First-principles data

ordered Si0.5Sn0.5 [Cm], neutral tin vacancy (V_Sn) (site 2 of 5), 30-atom cell, Si-rich growth conditions by AM05 (remark: doubtful: it includes the strain energy of another functional's geometry) -> formation energy 2.0 eV
ordered WGe0.75Si1.25 [Amm2], neutral tungsten vacancy (V_W) (next to 1 Ge and 9 Si), 24 atoms per supercell, pure elements as reference by r²SCAN+rVV10 (remark: doubtful: it includes the strain energy of another functional's geometry) -> formation energy 3.5 eV
LaIrSi3 [I4mm], neutral iridium-on-silicon antisite defect (Ir_Si) (5-fold site), 25 atoms per supercell, pure elements as reference by PET-OMat-S (machine-learned potential) -> formation energy -0.1 eV
TiTaSi4 [F222], neutral titanium-on-tantalum antisite defect (Ti_Ta), 36 atoms per supercell, pure elements as reference by SevenNet-l3i5 (machine-learned potential) -> formation energy -0.4 eV
hexagonal tungsten disilicide [P6222], neutral tungsten vacancy (V_W), 27-atom cell, W-rich growth conditions by PBEsol -> formation energy 2.2 eV
2H-WSe2 [P63/mmc], neutral Se interstitial, 24-atom cell, W-rich by PET-OMat-S+D3(BJ) (machine-learned potential) -> formation energy 4.3 eV
MoSSe [P-6m2], neutral selenium-on-molybdenum antisite defect (Se_Mo) (next to 6 S), 24 atoms per supercell, pure elements as reference by r2SCAN (remark: doubtful: it includes the strain energy of another functional's geometry) -> formation energy 6.5 eV
SnBiSbSe4 [R3m], neutral Se-on-Sb antisite, 28-atom cell, from the pure elements by rev-vdW-DF2 -> formation energy 1.3 eV
AgCu2Sn [Cmcm], neutral Ag-on-Cu antisite, 32-atom cell, from the pure elements by r2SCAN (remark: doubtful: it includes the strain energy of another functional's geometry) -> formation energy 0.2 eV
TiNiGe [Pnma], neutral H interstitial, 24-atom cell, from the pure elements by LDA (remark: doubtful: it includes the strain energy of another functional's geometry) -> formation energy -0.1 eV
Zr2CS MAX phase [P63/mmc], neutral S vacancy, 32-atom cell, from the pure elements by PBEsol -> formation energy 4.3 eV
Li2TaNbO6 [R3], neutral Nb-on-Li antisite (site 1 of 2), 40-atom cell, from the pure elements by PET-OMat-S (machine-learned potential) -> formation energy 2.5 eV
Al3As2Sb [P3m1], neutral aluminum self-interstitial (Al_i), 48 atoms per supercell, pure elements as reference by PBEsol (remark: doubtful) -> formation energy 2.0 eV
GeSe2 (germanium diselenide) [P-3m1], neutral interstitial oxygen (O_i), 27-atom cell, Se-rich growth conditions by rev-vdW-DF2 -> formation energy -0.9 eV
ordered W0.25Mo0.75Se2 [P-6m2], neutral tungsten-on-molybdenum antisite defect (W_Mo) (site 1 of 2), 36 atoms per supercell, pure elements as reference by MACE-MPA-0 (machine-learned potential) (remark: doubtful: it includes the strain energy of another functional's geometry) -> formation energy 0.4 eV
LiGaSSe [P3m1], neutral Li vacancy, 36-atom cell, from the pure elements by PBEsol (remark: doubtful: it includes the strain energy of another functional's geometry) -> formation energy 2.5 eV